Computed values

Crystal & Space group & Method & E$_{form}$ [eV per atom] \\
\hline
hexagonal Th$_{2}$Tc$_{3}$Al & P6$_{3}$/mmc, No. 194 & r2SCAN & -0.3 \\